Simulation summary

formula & space group & case & method & remark & result \\
\hline
La3Ga3Mo2O12 & Ia-3d & - & r²SCAN & - & E_f -2.7 eV/atom \\
Mn4PtB4 & Immm & - & r²SCAN & - & bulk elastic modulus 201 GPa \\
V4RuAu2 & I4/mmm & - & r²SCAN & - & highest magnetic moment on any atom 1.19 μB; magnetisation μ0M 0.00 T; absolute DOS spin polarization at EF 0.00 %; ferromagnetic stabilization energy relative to the lowest competing magnetic order -44 meV per magnetic atom \\
La2OCl4 & P2_1/m & - & HSE06 & - & calculated band-gap energy 5.0 eV \\
SrSnAs2 & R-3m & (10-14) surface & r²SCAN & - & surface energy 0.4 J m-2 \\
SrVTeO6 & P312 & - & r²SCAN & - & V/N 14 A^3/atom \\
LuZr2TaPbC3 & R-3m & - & r²SCAN & - & calculated band-gap energy 0.0 eV \\
Ac3Ru4Ge13 & Pm-3n & - & r²SCAN & - & magnetization M 0.0 μB/atom \\
Ni7Ge3 & C2/c & (001)-oriented surface & r²SCAN & on (001), O next to Ge and Ni, H to Ni & dissociative chemisorption energy of H2O with fragments on neighbouring sites at the r²SCAN level -0.42 eV \\
ZrIn & P4/mmm & - & r²SCAN & - & mass density 7.80 g/cm³; decomposition energy (negative if stable) -34 meV/atom; cohesion energy 4.48 eV/atom; D(EF) 0.58 per eV per atom \\
CsNdTe2 & Fd-3m & - & vdW-DF-cx & 4f moments left out & magnetization M 0.0 μB/atom \\
Cu3TaSe2S2 & Cmm2 & - & HSE06 & - & calculated band-gap energy 2.6 eV \\